Al(CH₃)₂* + RhCl(CO)₂* → Al(CH₃)₂Cl* + Rh(CO)₂* on Rh(111) was studied in rev-vdW-DF2 (remark: this method missed its lab check), where its activation energy E_a (reference: reactants adsorbed separately) equals 0.39 eV.
the step from cyclo[C(CH₂CH₃)CHCH(O)CHCHCH]* and O* (initial state) to cyclo[C(CHCH₃)CHCH(O)CHCHCH]* and OH* (final state) on the Mo(111) facet was studied in optB88-vdW//rev-vdW-DF2 (remark: the same calculation in rev-vdW-DF2 missed its lab check), where its activation energy E_a (reference: reactants adsorbed separately) equals 0.68 eV.
Within r2SCAN+rVV10//rev-vdW-DF2, the step from cyclo[CH(O)CHCH₂CH₂CHCH]* and O* (initial state) to cyclo[CH(O)CHCH₂CHCHCH]* and OH* (final state) on the Ir(211) facet (remark: the same calculation in rev-vdW-DF2 missed its lab check) is found to have an activation energy E_a (reference: reactants adsorbed separately) of 1.35 eV.
the elementary step Al(CH₃)₂* + TiCl₄* → Al(CH₃)₂Cl* + TiCl₃* on the Al-terminated (110) surface of γ-TiAl was studied in optB88-vdW//rev-vdW-DF2 (remark: the same calculation in rev-vdW-DF2 missed its lab check; only an estimate, as no saddle converged), where its activation energy E_a (reference: reactants adsorbed separately) equals 0.40 eV.
Within RPBE//rev-vdW-DF2, the conversion of adsorbed RuCl₂(CO)₃ and adsorbed aluminum into adsorbed RuCl(CO)₃ and adsorbed AlCl on Ru(0001) is found to have an activation energy E_a (reference: reactants adsorbed separately) of 0.24 eV.
Within r2SCAN+rVV10//rev-vdW-DF2, Al(CH₃CH(CH₂)CH₃)3I* + ScI₂* → Al(CH₃CH(CH₂)CH₃)2I* + Sc(CH₃CH(CH₂)CH₃)I2* on the Al/Sc-terminated Al₃Sc(111) surface (remark: the same calculation in rev-vdW-DF2 missed its lab check; an adsorbate has partly split; the saddle is only one stage's, and another may be higher; the barrier may be too low, as DFT didn't follow the whole path; DFT didn't follow the whole path) is found to have an activation energy E_a (reference: reactants adsorbed separately) of 0.31 eV.
Within RPBE//rev-vdW-DF2, the reaction Cu(P(CH3)3)(acac)* + H* → Cu(P(CH3)3)* + Hacac* on Cu(111) (Hacac: acetylacetone (enol), acac: acetylacetonate) (remark: the path may rise further; only an estimate, as no saddle converged) is found to have an activation energy E_a (reference: reactants adsorbed separately) of 0.87 eV.
HI_ads + O_ads -> OH_ads + I_ads on NbSi₂(101̄2) (Si-terminated) was studied in RPBE//rev-vdW-DF2 (remark: the surface itself rearranges), where its activation energy E_a (reference: reactants adsorbed separately) equals 0.08 eV.
the step Rh(CH₂CHCH₂)* + H* → Rh* + CH₃CHCH₂* on the Al/Rh-terminated RhAl(110) surface was studied in optB88-vdW//rev-vdW-DF2 (remark: the same calculation in rev-vdW-DF2 missed its lab check; the saddle is only one stage's, and another may be higher; DFT didn't follow the whole path), where its activation energy E_a (reference: reactants adsorbed separately) equals 0.67 eV.
Within r2SCAN+rVV10//rev-vdW-DF2, the reaction MoO2Cl2* + Si* → MoO2Cl* + SiCl* on Mo/Si-terminated tetragonal MoSi2(110) (remark: the same calculation in rev-vdW-DF2 missed its lab check) is found to have an activation energy E_a (reference: reactants adsorbed separately) of 1.09 eV.
Within rev-vdW-DF2, the conversion of adsorbed RuCl₄ and adsorbed AlH₂ into adsorbed AlH₂Cl and adsorbed RuCl₃ on Al-terminated RuAl(100) (remark: this method missed its lab check) is found to have an activation energy E_a (reference: reactants adsorbed separately) of 0.74 eV.